Relaxed structures from a DFT study of the aqueous oxidation of the Si-Si bond of Si(OH)3-Si(OH)3 (a cluster model of silicon) by peracetic acid; 3 further explicit waters, multistep oxidation

They can include metastable forms and fragments. Learned potentials proposed many of the starting structures.

The reactants' complex (2 C, 16 H, 12 O and 2 Si atoms, singlet), relaxed in B3LYP-D4 in a continuum of water:
32
pbc="F F F"
O 1.478 0.821 0.504
Si 0.437 1.994 0.041
O -0.071 2.764 1.398
O 1.295 3.081 -0.862
Si -1.4 1.152 -1.154
O -1.009 -0.202 -2.027
O -2.645 0.682 -0.181
O -1.956 2.369 -2.11
O -1.269 -2.505 -0.748
O -0.171 -2.51 0.166
C -0.419 -1.859 1.327
C 0.705 -2.045 2.292
O -1.44 -1.228 1.526
O -1.376 1.12 3.121
O 1.272 -0.219 -3.367
O 2.257 -1.278 -1.042
H 1.771 0.096 -0.099
H -0.553 2.208 2.066
H 0.816 3.816 -1.277
H -1.13 -1.653 -1.271
H -2.45 -0.07 0.413
H -2.764 2.243 -2.633
H 1.619 0.678 -3.494
H 1.633 -2.332 1.785
H 0.414 -2.848 2.989
H 0.84 -1.117 2.862
H -1.399 0.247 2.676
H -0.877 0.971 3.938
H -0.179 -0.181 -2.591
H 1.786 -0.592 -2.612
H 1.639 -1.972 -0.751
H 3.146 -1.633 -0.885

The products' complex (2 C, 16 H, 12 O and 2 Si atoms, singlet), relaxed in B3LYP-D4 in a continuum of water:
32
pbc="F F F"
O 2.078 2.554 0.644
Si 0.61 1.848 0.639
O -0.042 2.26 -0.799
O -0.33 2.33 1.898
Si 1.546 -1.12 0.469
O 0.635 -2.434 0.782
O 2.022 -1.053 -1.093
O 2.857 -1.235 1.427
O 0.704 0.237 0.843
O -1.914 0.344 -1.347
C -2.702 -0.021 -0.468
C -3.5 0.94 0.357
O -2.884 -1.285 -0.158
O 3.91 1.199 2.167
O -0.096 -1.094 -2.796
O -1.17 -2.985 -1.21
H 2.77 2.167 1.233
H -0.817 1.727 -1.084
H -0.581 3.264 1.948
H -0.016 -2.722 0.1
H 1.316 -1.027 -1.787
H 3.283 -0.397 1.725
H 3.893 1.373 3.123
H -2.985 1.06 1.324
H -4.504 0.543 0.558
H -3.554 1.917 -0.139
H 4.835 1.329 1.902
H -0.786 -0.52 -2.385
H -1.468 -3.863 -1.492
H -0.081 -0.883 -3.741
H -2.26 -1.911 -0.646
H -0.768 -2.544 -1.996

An intermediate (2 C, 16 H, 12 O and 2 Si atoms, singlet), relaxed in B3LYP-D4 in a continuum of water:
32
pbc="F F F"
O 0.214 1.831 1.02
Si 1.22 1.499 -0.341
O 1.022 2.614 -1.586
O 2.618 2.314 0.294
Si 2.505 -0.491 -0.333
O 2.778 -0.965 1.236
O 1.99 -1.786 -1.221
O 4.002 -0.204 -0.991
O -0.084 0.38 -0.985
O -1.336 1.029 -1.406
C -2.429 0.398 -1.007
C -3.673 1.029 -1.553
O -2.421 -0.591 -0.276
O -0.457 -2.676 -0.268
O 0.42 -2.074 2.217
O -1.114 -0.032 2.036
H 0.636 2.401 1.682
H 0.271 2.455 -2.175
H 2.619 3.28 0.216
H 2.011 -1.359 1.708
H 1.107 -2.148 -0.979
H 4.38 0.666 -0.794
H -1.122 -1.961 -0.366
H -4.349 1.247 -0.713
H -4.168 0.293 -2.205
H -3.459 1.943 -2.119
H -0.892 -3.489 -0.567
H 0.095 -2.522 1.394
H -0.489 -0.825 2.214
H 0.316 -2.704 2.948
H -1.675 -0.316 1.266
H -0.537 0.763 1.652
